Computed values

Task: estimate the HSE06 hybrid DFT result for amorphous indium gallium magnesium oxide (In:Ga:Mg = 1:1:1 in atomic ratio) with interstitial hydrogen (154-atom sample no. 1, Fermi level at the conduction band minimum, against ½H2) (remark: a learned potential made the glass; the activation energy is too high, to judge by measurements on In-Ga-Zn oxides; corrected for the glass's own relaxation).
Answer: ΔEf(min) + ΔEm(long-range) for charge state +1 0.68 eV

Q: What does HISS give for amorphous indium gallium zinc oxide (In:Ga:Zn = 4:1:1 in atomic ratio) with interstitial hydrogen (174-atom sample no. 3, Fermi level at the conduction band minimum, against ½H2) (remark: a learned potential made the glass; the activation energy is too high, to judge by measurements)?
A: The ΔEf(min) + ΔEm(long-range) for charge state +1 is 0.31 eV.

Task: estimate the r2SCAN meta-GGA result for interstitial H in amorphous In-Hf-Zn oxide (In:Hf:Zn = 3:1:2) (145-atom sample no. 5, Fermi level at the conduction band minimum, against ½H2) (remark: a learned potential made the glass; the activation energy is too high, to judge by measurements on In-Ga-Zn oxides).
Answer: ΔEf(min) + ΔEm(long-range) for charge state +1 0.40 eV

Q: What does HISS give for interstitial H in amorphous In2O3 (in cells of 150 atoms) (mean over samples, Fermi level at the conduction band minimum, against ½H2) (remark: a learned potential made the glass; the activation energy is too high, to judge by measurements on In-Ga-Zn oxides)?
A: The ΔEf(min) + ΔEm(long-range) for charge state +1 is -0.03 eV.

Q: What does HISS give for H at an interstitial site in amorphous In-Sn oxide (In:Sn = 5:1 at. ratio) (155-atom sample no. 3, Fermi level at the conduction band minimum, against ½H2) (remark: a learned potential made the glass; the activation energy is too high, to judge by measurements on In-Ga-Zn oxides)?
A: The ΔEf(min) + ΔEm(long-range) for charge state +1 is 0.07 eV.